Relaxed structures from a DFT study of these cases:
- an O vacancy near the interface of amorphous SiO2 on amorphous InGaZnO4
- an O vacancy with added 2 H near the interface of amorphous SiO2 on amorphous InGaZnO4

They can include metastable forms and reference structures, such as a clean host or a free molecule. Learned potentials proposed many of the starting structures, and made any amorphous part.

A periodic cell (Ga20In20O149Si35Zn20, charge +2), relaxed in r2SCAN:
244
Lattice="11 0 0 0 11 0 0 0 26.3236" pbc="T T T"
O 4.759 10.175 0.08
O 7.643 9.906 0.182
Si 9.331 10.146 0.151
O 6.663 1.844 0.346
O 4.551 3.689 0.547
O 9.642 0.622 0.606
O 1.591 7.433 0.553
Ga 6.29 0.094 0.73
Zn 8.728 2.229 0.706
O 2.085 2.36 0.801
O 9.539 6.108 0.775
In 5.353 5.743 0.919
O 2.088 10.302 0.86
O 6.66 7.379 1.038
Zn 0.382 6.021 1.2
O 10.045 9.065 1.166
In 8.598 7.634 1.778
Ga 1.021 8.766 1.876
Zn 2.987 3.788 1.999
In 1.886 0.918 2.283
O 9.017 3.279 2.285
O 1.078 4.632 2.341
O 6.064 10.755 2.495
O 4.298 5.348 2.681
Zn 4.638 9.342 2.715
O 2.746 8.415 2.862
Ga 10.691 3.512 2.967
O 0.026 7.333 2.973
O 6.006 2.798 3.162
O 0.747 10.168 3.196
O 3.518 10.884 3.349
O 0.439 1.922 3.414
O 3.134 2.478 3.483
Zn 7.853 2.437 3.556
O 8.198 8.527 3.604
Ga 5.558 4.464 3.789
Zn 3.701 6.946 3.757
O 7.014 5.582 3.907
Zn 7.416 10.259 3.87
In 5.029 1.179 4.027
Zn 0.785 5.815 4.129
O 5.18 8.179 4.234
Ga 2.276 9.789 4.204
O 8.562 0.782 4.282
O 10.373 4.428 4.59
In 10.631 0.535 4.75
In 10.005 8.118 4.683
Zn 6.88 7.381 4.83
O 2.485 6.092 4.986
Ga 2.542 2.148 5.211
O 6.169 10.862 5.284
O 1.759 0.483 5.443
In 8.404 4.885 5.351
O 4.782 4.524 5.459
O 7.282 3.1 5.615
O 2.756 8.96 5.73
O 8.651 6.914 5.771
O 10.598 9.723 5.761
O 4.248 1.835 5.949
O 0.263 6.931 6.019
Zn 5.051 9.31 5.965
O 1.839 3.513 6.284
Ga 3.172 4.89 6.309
In 7.9 1.165 6.412
O 10.078 1.746 6.412
Zn 10.826 3.542 6.463
Ga 1.975 7.467 6.498
Ga 5.633 3.443 6.743
O 6.243 7.929 6.875
O 9.394 4.731 7.268
In 2.022 10.413 7.305
O 3.249 6.391 7.422
Ga 10.033 6.553 7.425
O 8.173 10.417 7.504
O 6.118 1.795 7.649
Zn 10.04 9.723 7.628
O 4.275 10.099 7.625
Ga 4.49 0.927 7.709
O 6.469 4.878 7.747
O 3.944 3.843 7.896
Zn 5.273 6.586 7.936
Ga 7.527 8.731 7.938
O 1.609 8.506 8.123
O 2.72 1.212 8.249
O 9.238 8.009 8.249
Zn 10.294 1.544 8.463
O 8.44 2.217 8.52
Ga 2.334 2.984 8.46
O 0.31 10.884 8.489
Ga 7.902 4.03 8.64
O 0.475 6.027 8.627
O 0.488 3.18 8.718
In 2.301 6.931 9.393
Ga 6.791 1.489 9.452
O 4.47 7.558 9.503
Ga 10.779 4.656 9.622
O 5.008 0.71 9.723
O 6.884 9.004 9.659
Zn 4.773 4.081 9.822
O 8.946 5.028 9.807
In 4.809 9.586 9.795
O 6.565 3.296 10.038
Zn 0.897 9.649 10.045
O 3.059 3.053 10.252
O 3.472 5.551 10.579
O 2.83 10.094 10.709
O 7.549 0.652 10.906
In 3.102 1.109 10.924
O 10.276 10.34 10.88
In 8.346 9.629 10.992
O 1.402 7.977 11.055
Ga 8.121 5.873 11.237
O 9.72 2.467 11.33
O 0.449 4.988 11.309
O 6.292 5.881 11.272
Ga 4.726 6.803 11.314
Zn 2.287 4.297 11.546
O 9.02 7.391 11.692
Ga 10.552 0.909 11.848
O 1.256 1.579 11.897
In 7.729 2.496 11.944
O 4.779 8.607 11.976
In 0.163 6.954 12.388
O 8.138 4.522 12.532
Zn 10.26 3.952 12.563
In 2.707 8.95 12.713
O 5.776 2.792 12.795
O 7.594 9.524 12.948
O 3.619 1.312 12.979
O 4.402 5.952 13.116
In 6.147 4.805 13.306
O 9.93 0.085 13.447
O 2.422 4.24 13.478
O 2.087 6.96 13.485
Ga 5.781 9.221 13.502
O 5.923 0.237 13.645
Zn 8.554 7.937 13.635
Si 5.055 1.6 13.671
O 10.329 5.588 13.715
O 10.432 8.447 13.73
O 1.399 10.222 13.677
In 1.808 2.109 13.884
Zn 7.922 0.173 14
O 10.776 2.748 14.016
Si 3.014 5.703 13.974
O 8.199 2.086 14.104
Si 10.889 9.939 14.145
O 6.618 7.688 14.347
O 4.121 9.226 14.443
Si 9.481 2.599 14.985
O 4.728 2.216 15.126
Si 9.814 5.511 15.236
O 6.408 5.187 15.259
O 8.646 6.661 15.417
O 9.165 4.076 15.579
O 3.344 5.682 15.557
Si 6.982 6.638 15.556
O 10.522 10.092 15.734
O 1.821 1.899 15.857
Si 4.078 9.658 16.022
O 9.789 1.603 16.22
O 0.068 5.801 16.191
O 5.454 10.5 16.244
O 7.992 10.773 16.307
O 2.725 10.444 16.371
Si 9.599 0.057 16.63
Si 4.864 2.358 16.741
Si 2.376 0.921 16.978
O 6.585 7.206 17
O 4.223 8.425 17.023
Si 6.607 0.185 17.128
O 6.35 1.789 17.131
O 4.526 3.866 17.122
Si 3.559 5.146 17.083
O 3.804 1.449 17.551
O 2.069 4.88 17.692
Si 0.604 5.582 17.683
Si 5.238 7.488 17.854
O 4.339 6.176 18.052
O 1.341 0.833 18.213
O 9.92 10.822 18.186
O 0.696 7.068 18.322
O 10.536 4.697 18.527
O 6.668 10.632 18.638
Si 10.96 0.755 19.029
O 10.166 2.155 19.196
O 5.81 8.193 19.211
O 2.715 8.175 19.623
Si 10.399 3.642 19.736
Si 1.252 7.492 19.761
Si 5.957 9.729 19.77
O 4.421 10.167 20.082
O 0.284 0.171 20.491
O 5.526 5.583 20.523
O 0.285 8.555 20.5
O 0.773 3.6 20.574
O 3.253 4.276 20.693
O 1.355 6.172 20.682
O 9.195 4.089 20.76
Si 3.473 9.045 20.76
Si 1.776 4.7 21.146
O 6.755 9.843 21.163
Si 0.731 9.878 21.333
Si 4.656 4.511 21.423
O 4.4 8.006 21.623
O 2.33 9.788 21.632
Si 5.371 6.723 21.715
O 5.208 3.075 21.858
O 6.878 7.116 22.128
Si 8.924 3.929 22.334
O 7.624 3.086 22.721
O 1.714 4.701 22.744
O 4.644 5.591 22.705
Si 6.833 10.37 22.707
O 6.167 0.847 22.827
O 0.001 9.935 22.759
Si 6.168 2.436 22.986
O 10.189 3.209 23.043
O 9.216 8.034 22.989
O 8.426 10.573 22.992
O 8.755 5.407 23.103
Si 8.074 6.929 23.16
Si 9.601 9.563 23.428
O 6.175 9.373 23.778
Si 1.885 4.804 24.308
O 5.658 2.85 24.475
Si 10.606 3.188 24.598
O 2.401 6.26 24.724
O 7.53 6.918 24.704
O 2.719 3.501 24.826
O 0.608 1.974 24.935
O 0.383 4.607 24.975
O 9.81 9.654 25.016
O 2.819 8.984 25.078
O 2.985 0.777 25.193
Si 2.134 2.137 25.519
O 9.251 3.302 25.477
In 8.546 5.272 25.563
In 6.16 8.423 25.565
Si 2.757 7.478 25.715
Si 3.15 10.334 25.941
Si 5.839 3.147 26.052
O 4.316 7.216 26.162
O 6.797 4.474 26.282

A periodic cell (Ga20In20O149Si35Zn20, charge -2), relaxed in r2SCAN:
244
Lattice="11 0 0 0 11 0 0 0 26.3236" pbc="T T T"
O 4.759 10.293 0.028
O 7.623 9.957 0.133
Si 9.314 10.036 0.084
O 9.764 0.525 0.328
O 6.72 1.874 0.262
O 4.643 3.722 0.493
O 1.564 7.447 0.468
Zn 8.847 2.122 0.575
Zn 0.481 5.755 0.572
Ga 6.287 0.158 0.697
O 2.168 2.49 0.695
O 2.103 10.424 0.777
In 5.431 5.762 0.941
O 9.585 6.007 0.972
O 6.699 7.42 1.144
O 9.997 9.026 1.177
Ga 0.922 8.694 1.901
Zn 3.001 3.87 1.966
In 8.676 7.518 1.97
O 9.044 3.226 2.135
In 1.91 0.99 2.188
O 1.08 4.722 2.179
O 6.093 10.803 2.463
O 4.298 5.37 2.665
Zn 4.666 9.364 2.693
Ga 10.688 3.608 2.838
O 2.689 8.433 2.813
O 6.021 2.859 3.137
O 10.94 7.458 3.081
O 0.745 10.237 3.127
O 0.432 1.999 3.276
O 3.537 10.906 3.29
O 3.146 2.519 3.419
Zn 7.877 2.487 3.464
Zn 3.675 6.979 3.717
O 8.178 8.55 3.715
Ga 5.583 4.522 3.788
O 7.043 5.652 3.902
Zn 0.817 5.9 3.904
Zn 7.421 10.296 3.868
In 5.049 1.212 3.981
Ga 2.268 9.828 4.13
O 8.576 0.834 4.233
O 5.14 8.208 4.231
O 10.381 4.524 4.482
In 10.661 0.613 4.659
In 9.986 8.193 4.821
O 2.432 6.154 4.94
Zn 6.842 7.412 4.889
Ga 2.583 2.235 5.166
O 6.158 10.89 5.266
O 1.781 0.581 5.365
In 8.427 4.949 5.375
O 4.789 4.606 5.452
O 7.295 3.162 5.585
O 2.696 9.024 5.701
O 10.668 9.844 5.793
O 4.29 1.917 5.902
O 8.624 6.966 5.908
Zn 5.021 9.319 5.947
O 0.223 7.005 6.128
O 10.124 1.869 6.314
O 1.884 3.579 6.269
Zn 10.888 3.663 6.317
Ga 3.177 4.998 6.29
In 7.929 1.242 6.355
Ga 1.93 7.543 6.514
Ga 5.659 3.518 6.732
O 6.205 7.938 6.917
In 1.995 10.511 7.227
O 9.469 4.766 7.311
O 8.197 10.49 7.437
O 3.072 6.415 7.452
Ga 10.006 6.637 7.517
Ga 4.524 0.985 7.636
O 6.155 1.834 7.635
O 4.268 10.163 7.575
O 6.598 4.917 7.686
Zn 10.059 9.831 7.652
O 4.019 3.918 7.908
Ga 7.523 8.822 7.851
O 2.771 1.277 8.189
O 1.616 8.638 8.188
Zn 10.383 1.674 8.337
Zn 5.624 6.615 8.33
O 9.22 8.136 8.334
O 0.342 0.01 8.471
O 8.505 2.213 8.485
Ga 2.418 3.042 8.469
Ga 7.991 4.034 8.592
O 0.583 3.252 8.774
O 0.367 6.176 8.803
Ga 6.845 1.469 9.443
In 2.296 6.97 9.41
O 4.363 7.648 9.525
O 6.837 9.121 9.559
O 5.06 0.734 9.73
Ga 10.793 4.679 9.667
In 4.758 9.64 9.704
Zn 4.867 4.146 9.82
O 6.646 3.309 9.947
O 8.954 4.887 9.957
Zn 0.985 9.673 9.971
O 3.167 3.048 10.265
O 6.284 6.119 10.452
O 3.496 5.58 10.605
In 8.414 9.595 10.804
O 2.873 10.148 10.792
O 7.715 0.717 10.923
O 10.358 10.329 10.851
In 3.227 1.151 11.028
O 1.416 8.028 11.116
Ga 7.939 5.876 11.207
O 0.562 4.989 11.334
Ga 4.784 6.766 11.328
O 9.819 2.541 11.426
Zn 2.389 4.278 11.534
O 9.001 7.317 11.64
Ga 10.627 0.91 11.785
In 7.777 2.749 11.782
O 1.324 1.601 12.006
O 4.744 8.499 12.125
In 0.15 6.923 12.336
O 5.757 2.54 12.403
Zn 10.631 3.841 12.624
O 7.635 4.703 12.611
O 7.553 9.47 12.72
In 2.693 8.964 12.759
O 3.656 1.158 13.136
O 4.577 5.74 13.112
O 9.961 0.089 13.374
Zn 7.94 0.269 13.403
O 2.191 6.89 13.444
O 2.459 4.186 13.475
Zn 8.513 7.946 13.503
Ga 5.776 9.246 13.54
Si 5.17 1.578 13.607
O 10.243 5.51 13.637
O 5.988 0.167 13.697
O 10.401 8.41 13.688
In 5.988 4.268 13.907
Si 3.122 5.638 13.913
O 1.37 10.16 13.871
In 1.929 2.056 14.025
O 8.254 2.111 13.972
O 10.893 2.715 14.184
Si 10.805 9.908 14.152
O 6.718 7.851 14.458
O 4.132 9.337 14.594
O 5.189 2.579 14.853
Si 9.473 2.549 14.961
Si 9.764 5.444 15.174
O 9.065 4.029 15.516
O 6.352 5.376 15.546
O 3.423 5.63 15.51
O 8.696 6.652 15.451
Si 7.052 6.78 15.646
O 10.2 10.029 15.678
O 2.207 2.124 16.01
O 0.067 5.615 16.108
Si 4.104 9.861 16.139
O 9.73 1.57 16.225
O 5.327 10.899 16.37
O 2.754 10.615 16.607
Si 9.448 0.045 16.682
O 7.834 10.92 16.688
Si 3.601 5.176 17.048
O 6.715 7.433 17.087
Si 2.488 1.118 17.206
O 4.451 3.833 17.231
O 4.358 8.648 17.168
Si 6.451 0.357 17.419
Si 0.562 5.459 17.619
O 2.106 4.989 17.676
O 6.287 1.936 17.799
O 4.423 6.245 17.949
Si 5.317 7.577 17.888
O 1.23 1.071 18.221
O 3.733 1.538 18.185
O 9.988 10.727 18.171
Si 4.893 2.677 18.259
O 0.448 6.943 18.274
O 10.601 4.439 18.444
O 6.345 10.571 18.83
Si 10.933 0.69 19.062
O 10.019 1.996 19.365
O 5.782 8.062 19.372
O 2.51 8.067 19.558
Si 1.064 7.337 19.698
Si 10.346 3.521 19.75
Si 5.823 9.578 19.97
Si 4.73 3.728 20.441
O 3.139 4.045 20.424
O 4.283 9.862 20.404
O 0.37 10.971 20.436
O 1.267 5.986 20.549
O 0.081 8.353 20.483
O 0.683 3.453 20.646
O 9.136 4.112 20.67
O 5.375 5.217 20.732
Si 3.277 8.687 20.855
Si 1.766 4.549 21.072
Si 0.584 9.651 21.329
O 6.708 9.754 21.295
O 4.011 7.458 21.623
O 5.057 2.831 21.765
O 2.132 9.396 21.753
Si 5.039 6.246 21.948
Si 8.833 3.93 22.254
O 6.461 6.877 22.352
O 7.569 2.958 22.47
O 1.882 4.688 22.667
O 10.773 9.799 22.693
O 8.861 8 22.803
Si 6.727 10.313 22.831
O 6.059 0.781 22.929
Si 6.114 2.384 22.91
O 10.172 3.394 22.975
O 8.525 5.367 22.979
O 4.387 5.394 23.189
Si 7.821 6.831 23.189
O 8.304 10.558 23.154
Si 9.405 9.413 23.418
Si 2.936 5.006 23.84
O 6.053 9.278 23.837
O 5.738 2.937 24.389
Si 10.584 3.419 24.554
O 2.447 6.33 24.648
O 2.969 3.648 24.73
O 0.743 2.317 24.786
O 7.56 6.879 24.791
O 9.697 9.318 24.991
O 2.993 0.892 25.083
O 10.937 4.909 25.131
O 2.854 9.057 25.051
O 9.152 3.155 25.3
Si 2.25 2.334 25.407
In 8.717 5.252 25.638
Si 2.782 7.543 25.683
In 6.195 8.414 25.67
Si 3.16 10.451 25.876
Si 5.933 3.203 25.988
O 6.872 4.528 26.229
O 4.325 7.249 26.184

A periodic cell (Ga20H2In20O149Si35Zn20, charge +4), relaxed in r2SCAN:
246
Lattice="11 0 0 0 11 0 0 0 26.3236" pbc="T T T"
O 4.76 10.179 0.038
O 7.634 9.909 0.166
Si 9.325 10.139 0.159
O 6.647 1.835 0.345
O 4.511 3.68 0.548
O 9.636 0.622 0.586
O 1.588 7.441 0.574
Ga 6.275 0.082 0.739
Zn 8.732 2.223 0.728
O 2.038 2.361 0.803
O 9.546 6.108 0.82
In 5.33 5.754 0.944
O 2.093 10.305 0.871
O 6.682 7.353 1.023
O 10.03 9.068 1.185
Zn 0.387 6.049 1.261
In 8.6 7.631 1.822
Ga 1.016 8.78 1.895
Zn 2.954 3.796 2.018
In 1.872 0.923 2.296
O 9.007 3.291 2.285
O 1.07 4.636 2.366
O 6.041 10.748 2.498
O 4.278 5.352 2.692
Zn 4.611 9.351 2.752
O 2.726 8.425 2.885
Ga 10.678 3.518 2.982
O 0.007 7.344 2.995
O 5.993 2.812 3.159
O 0.731 10.183 3.203
O 0.431 1.934 3.434
O 3.5 10.895 3.37
O 3.121 2.485 3.487
Zn 7.839 2.452 3.563
O 8.179 8.536 3.631
Ga 5.547 4.476 3.8
Zn 3.68 6.952 3.774
O 7.003 5.595 3.909
Zn 7.398 10.27 3.878
In 5.013 1.196 4.032
Zn 0.76 5.823 4.163
O 5.161 8.18 4.249
Ga 2.252 9.806 4.227
O 8.544 0.794 4.282
O 10.353 4.434 4.604
In 9.988 8.129 4.709
In 10.61 0.546 4.759
Zn 6.862 7.388 4.847
O 2.465 6.099 5.001
Ga 2.518 2.157 5.213
O 6.153 10.88 5.29
In 8.387 4.897 5.36
O 1.739 0.493 5.457
O 4.771 4.545 5.47
O 7.265 3.113 5.622
O 2.737 8.971 5.748
O 8.636 6.921 5.795
O 10.589 9.736 5.777
O 4.228 1.854 5.954
O 0.246 6.939 6.041
Zn 5.034 9.321 5.967
O 1.82 3.516 6.302
Ga 3.155 4.896 6.314
In 7.874 1.168 6.413
O 10.048 1.754 6.42
Zn 10.803 3.547 6.469
Ga 1.959 7.477 6.512
Ga 5.622 3.455 6.745
O 6.225 7.938 6.877
O 9.369 4.738 7.288
In 2.001 10.425 7.313
O 3.23 6.394 7.435
Ga 10.012 6.563 7.442
O 8.15 10.428 7.523
Zn 10.018 9.735 7.637
O 4.264 10.117 7.624
Ga 4.474 0.947 7.699
O 6.102 1.813 7.659
O 6.444 4.88 7.777
O 3.926 3.847 7.899
Zn 5.255 6.59 7.922
Ga 7.511 8.734 7.938
O 1.596 8.519 8.147
O 2.71 1.215 8.274
O 9.22 8.019 8.272
Ga 2.311 2.989 8.45
Zn 10.273 1.548 8.457
O 8.422 2.222 8.544
O 0.291 10.893 8.502
Ga 7.899 4.037 8.636
O 0.456 6.037 8.65
O 0.469 3.18 8.73
In 2.288 6.929 9.395
Ga 6.777 1.501 9.462
O 4.452 7.578 9.491
Ga 10.777 4.655 9.633
O 5 0.724 9.733
O 6.859 9.002 9.663
Zn 4.758 4.075 9.788
O 8.943 5.001 9.836
In 4.789 9.608 9.761
Zn 0.886 9.636 10.028
O 6.553 3.305 10.074
O 3.039 3.067 10.252
O 3.482 5.564 10.6
O 2.823 10.098 10.711
O 7.541 0.661 10.925
In 3.088 1.117 10.898
O 10.27 10.322 10.899
In 8.331 9.644 10.959
O 1.408 7.978 11.07
Ga 8.133 5.884 11.23
O 0.45 4.988 11.326
O 6.301 5.935 11.264
Ga 4.725 6.841 11.268
O 9.72 2.473 11.37
Zn 2.291 4.303 11.548
O 9.043 7.393 11.677
Ga 10.546 0.896 11.845
O 1.249 1.565 11.905
In 7.729 2.512 11.941
O 4.765 8.611 11.985
In 0.171 6.946 12.388
Zn 10.286 3.944 12.578
O 8.098 4.554 12.568
In 2.696 8.962 12.689
O 5.781 2.796 12.829
O 7.576 9.507 12.942
O 3.619 1.31 12.974
In 6.109 4.828 13.185
O 4.418 5.979 13.15
O 9.938 0.075 13.463
O 2.439 4.243 13.488
O 2.087 6.964 13.502
Ga 5.774 9.227 13.477
Zn 8.575 7.941 13.573
O 5.926 0.228 13.651
Si 5.052 1.585 13.665
O 10.29 5.594 13.723
O 10.434 8.429 13.75
O 1.411 10.21 13.708
In 1.803 2.09 13.876
Zn 7.934 0.175 13.951
O 10.786 2.758 14.046
Si 3.011 5.71 13.973
O 8.2 2.08 14.12
Si 10.897 9.925 14.158
O 6.672 7.592 14.314
O 4.151 9.215 14.469
Si 9.486 2.58 15
O 4.742 2.179 15.14
O 6.45 5.18 15.293
Si 9.845 5.474 15.258
O 8.684 6.623 15.537
O 9.154 4.056 15.604
O 3.377 5.692 15.561
Si 7.061 6.701 15.602
O 10.537 10.074 15.748
O 1.845 1.961 15.86
H 5.947 4.693 15.987
Si 4.087 9.682 16.032
O 9.798 1.586 16.237
O 0.137 5.722 16.177
O 5.464 10.51 16.288
O 8.006 10.752 16.338
O 2.769 10.52 16.389
Si 9.615 0.037 16.64
Si 4.891 2.347 16.739
Si 2.377 0.987 16.989
O 4.709 3.943 17
O 6.535 7.194 17.014
O 4.191 8.448 17.048
Si 3.576 5.137 17.069
Si 6.637 0.177 17.152
O 6.365 1.787 17.166
O 3.779 1.579 17.606
O 2.123 4.772 17.686
Si 0.662 5.515 17.672
Si 5.19 7.508 17.876
O 4.322 6.169 18.066
O 1.346 0.871 18.221
O 9.944 10.791 18.195
O 0.8 7.008 18.291
O 10.58 4.659 18.523
O 6.68 10.634 18.669
Si 10.969 0.732 19.038
O 10.152 2.118 19.224
O 5.797 8.186 19.23
O 2.779 8.184 19.615
Si 10.391 3.612 19.73
Si 1.326 7.468 19.73
Si 5.994 9.716 19.797
O 4.473 10.172 20.176
O 0.322 0.129 20.485
O 5.495 5.547 20.503
O 0.342 8.502 20.486
O 0.747 3.575 20.605
O 1.482 6.138 20.634
O 3.236 4.123 20.735
O 9.18 4.09 20.728
Si 3.504 9.027 20.794
Si 1.757 4.664 21.162
O 6.825 9.806 21.172
Si 0.752 9.833 21.332
H 4.584 2.251 21.45
Si 4.607 4.534 21.408
O 4.408 7.95 21.65
Si 5.408 6.7 21.725
O 2.353 9.758 21.654
O 5.129 2.951 21.853
O 6.914 7.058 22.103
Si 8.924 3.96 22.305
O 7.524 3.205 22.621
O 1.727 4.719 22.749
O 4.701 5.513 22.716
Si 6.888 10.324 22.715
O 6.198 0.828 22.792
O 0.02 9.902 22.752
O 10.114 3.147 23.027
O 9.206 8.051 22.98
O 8.459 10.594 23.021
Si 6.25 2.38 23.086
O 8.808 5.418 23.069
Si 8.103 6.915 23.167
Si 9.627 9.559 23.448
O 6.203 9.339 23.765
Si 1.843 4.796 24.328
O 5.654 2.84 24.488
Si 10.551 3.165 24.587
O 7.532 6.886 24.693
O 2.675 3.483 24.818
O 2.374 6.243 24.751
O 0.563 1.962 24.927
O 0.323 4.592 24.932
O 9.829 9.634 25.031
O 2.801 8.977 25.079
O 2.952 0.774 25.185
Si 2.086 2.122 25.528
O 9.188 3.292 25.454
In 8.533 5.277 25.639
In 6.162 8.417 25.584
Si 2.743 7.477 25.729
Si 3.137 10.33 25.939
Si 5.817 3.144 26.102
O 4.311 7.212 26.152
O 6.761 4.476 26.292

A periodic cell (Ga20H2In20O149Si35Zn20, charge +4), relaxed in r2SCAN:
246
Lattice="11 0 0 0 11 0 0 0 26.3236" pbc="T T T"
Si 9.329 10.12 0.133
O 4.767 10.178 0.068
O 7.638 9.902 0.184
O 6.669 1.835 0.352
O 9.664 0.617 0.484
O 4.538 3.678 0.547
O 1.587 7.449 0.568
Ga 6.288 0.089 0.743
Zn 8.75 2.209 0.691
O 2.057 2.374 0.804
O 9.555 6.121 0.801
In 5.351 5.74 0.947
O 2.096 10.315 0.871
O 6.688 7.352 1.041
Zn 0.391 6.049 1.248
O 10.04 9.085 1.194
In 8.611 7.636 1.818
Ga 1.01 8.788 1.89
Zn 2.975 3.8 2.013
In 1.883 0.93 2.293
O 9.026 3.269 2.26
O 1.077 4.642 2.361
O 6.049 10.758 2.505
O 4.284 5.352 2.693
Zn 4.616 9.355 2.737
O 2.725 8.428 2.88
Ga 10.688 3.519 2.971
O 0.005 7.346 2.992
O 6.001 2.815 3.168
O 0.735 10.189 3.205
O 0.444 1.939 3.435
O 3.506 10.896 3.371
Zn 7.847 2.447 3.535
O 3.132 2.489 3.487
O 8.184 8.537 3.631
Ga 5.55 4.477 3.804
Zn 3.683 6.955 3.764
O 7.007 5.597 3.909
Zn 7.403 10.271 3.878
In 5.019 1.196 4.032
Zn 0.765 5.826 4.151
O 5.162 8.188 4.244
Ga 2.258 9.804 4.221
O 8.55 0.799 4.275
O 10.354 4.436 4.594
In 9.991 8.131 4.708
In 10.615 0.548 4.754
Zn 6.864 7.391 4.838
O 2.467 6.106 4.998
Ga 2.521 2.161 5.208
O 6.162 10.885 5.295
In 8.391 4.897 5.353
O 1.742 0.499 5.457
O 4.774 4.553 5.474
O 7.265 3.119 5.63
O 2.737 8.976 5.747
O 8.639 6.922 5.796
O 10.588 9.74 5.777
O 4.231 1.858 5.954
O 0.248 6.942 6.04
Zn 5.035 9.325 5.962
O 1.821 3.519 6.3
Ga 3.155 4.9 6.311
In 7.872 1.171 6.405
O 10.048 1.758 6.416
Zn 10.804 3.55 6.457
Ga 1.96 7.481 6.509
Ga 5.624 3.46 6.745
O 6.225 7.941 6.873
O 9.371 4.74 7.286
In 2 10.43 7.309
O 3.229 6.398 7.434
Ga 10.009 6.568 7.436
O 8.149 10.437 7.528
Zn 10.016 9.742 7.635
O 4.266 10.122 7.621
Ga 4.473 0.951 7.695
O 6.101 1.817 7.662
O 6.439 4.883 7.789
O 3.924 3.851 7.899
Zn 5.255 6.595 7.918
Ga 7.51 8.74 7.933
O 1.599 8.525 8.148
O 2.711 1.217 8.277
O 9.219 8.025 8.271
Zn 10.273 1.555 8.449
Ga 2.31 2.992 8.447
O 8.422 2.227 8.546
O 0.29 10.899 8.501
Ga 7.903 4.041 8.63
O 0.453 6.045 8.65
O 0.47 3.183 8.731
In 2.288 6.932 9.393
Ga 6.777 1.505 9.46
O 4.45 7.582 9.49
Ga 10.778 4.66 9.629
O 5 0.727 9.736
O 6.855 9.003 9.658
Zn 4.759 4.078 9.783
O 8.943 5.003 9.836
In 4.787 9.613 9.754
Zn 0.887 9.637 10.019
O 6.551 3.307 10.081
O 3.039 3.071 10.252
O 3.482 5.569 10.604
O 2.822 10.102 10.712
O 7.542 0.666 10.925
In 3.089 1.121 10.895
In 8.329 9.649 10.947
O 10.271 10.319 10.899
O 1.408 7.982 11.07
Ga 8.133 5.887 11.228
O 0.45 4.991 11.325
O 6.301 5.946 11.273
Ga 4.723 6.848 11.266
O 9.718 2.475 11.372
Zn 2.291 4.305 11.548
O 9.043 7.396 11.676
Ga 10.545 0.897 11.838
O 1.248 1.564 11.906
In 7.725 2.52 11.935
O 4.761 8.614 11.989
In 0.168 6.95 12.383
Zn 10.288 3.945 12.574
O 8.096 4.558 12.568
In 2.692 8.967 12.685
O 5.78 2.8 12.845
O 7.569 9.513 12.929
O 3.617 1.314 12.976
In 6.107 4.834 13.183
O 4.416 5.985 13.16
O 9.938 0.08 13.461
O 2.438 4.243 13.491
O 2.082 6.967 13.502
Ga 5.77 9.237 13.478
Zn 8.571 7.953 13.566
O 5.924 0.234 13.662
Si 5.047 1.589 13.673
O 10.286 5.598 13.719
O 10.432 8.433 13.749
O 1.411 10.214 13.716
Zn 7.934 0.181 13.934
In 1.8 2.084 13.878
O 10.788 2.766 14.05
Si 3.005 5.712 13.972
O 8.2 2.083 14.117
Si 10.894 9.929 14.156
O 6.681 7.62 14.342
O 4.144 9.24 14.466
Si 9.484 2.584 14.996
O 4.723 2.175 15.151
O 6.453 5.194 15.288
Si 9.844 5.473 15.253
O 9.148 4.059 15.602
O 3.358 5.694 15.567
O 8.695 6.625 15.552
Si 7.072 6.709 15.616
O 10.529 10.077 15.745
O 1.821 1.935 15.866
H 5.969 4.699 15.986
Si 4.086 9.685 16.034
O 9.793 1.593 16.239
O 0.149 5.699 16.166
O 5.452 10.523 16.305
O 7.997 10.761 16.337
O 2.77 10.511 16.426
Si 9.605 0.042 16.633
Si 4.883 2.353 16.747
Si 2.367 0.981 17.005
O 4.706 3.95 17.009
O 6.548 7.17 17.039
O 4.207 8.427 17.016
Si 3.575 5.146 17.069
Si 6.633 0.183 17.163
O 6.354 1.792 17.177
O 3.755 1.612 17.625
O 2.126 4.761 17.707
Si 0.658 5.497 17.664
Si 5.194 7.508 17.879
O 4.307 6.177 18.076
O 9.938 10.793 18.186
O 1.349 0.88 18.255
O 0.783 6.987 18.29
O 10.566 4.652 18.515
O 6.694 10.633 18.675
Si 10.955 0.72 19.045
O 10.159 2.118 19.24
O 5.781 8.2 19.23
O 2.744 8.273 19.54
Si 10.37 3.616 19.728
Si 1.332 7.504 19.695
Si 5.982 9.732 19.806
O 4.457 10.205 20.138
H 3.176 3.204 20.262
O 0.273 0.111 20.495
O 5.449 5.519 20.512
O 0.32 8.48 20.48
O 0.772 3.619 20.567
O 1.609 6.187 20.621
O 3.239 4.065 20.713
O 9.191 4.089 20.746
Si 3.472 9.079 20.749
Si 1.706 4.727 21.191
O 6.787 9.797 21.19
Si 0.715 9.815 21.337
Si 4.727 4.443 21.494
O 4.338 7.967 21.592
O 2.318 9.776 21.63
Si 5.309 6.704 21.7
O 5.197 2.987 21.88
O 6.814 7.031 22.12
Si 8.912 3.908 22.326
O 7.621 3.025 22.662
O 4.558 5.548 22.686
Si 6.848 10.316 22.741
O 1.783 4.723 22.753
O 10.982 9.842 22.754
O 6.156 0.785 22.868
O 9.148 7.996 22.936
Si 6.197 2.366 23.03
O 10.196 3.207 23.014
O 8.432 10.552 23.031
O 8.714 5.374 23.068
Si 8.025 6.883 23.156
Si 9.579 9.494 23.437
O 6.185 9.287 23.77
Si 1.891 4.814 24.349
O 5.687 2.855 24.483
Si 10.597 3.189 24.582
O 2.405 6.271 24.738
O 7.5 6.871 24.699
O 2.719 3.502 24.826
O 0.61 1.985 24.911
O 0.371 4.617 24.935
O 9.788 9.524 25.023
O 2.821 8.989 25.087
O 2.984 0.785 25.197
O 9.236 3.31 25.447
Si 2.125 2.137 25.529
In 8.536 5.277 25.626
In 6.162 8.412 25.601
Si 2.758 7.492 25.741
Si 3.153 10.341 25.949
Si 5.841 3.139 26.081
O 4.315 7.215 26.183
O 6.79 4.466 26.314
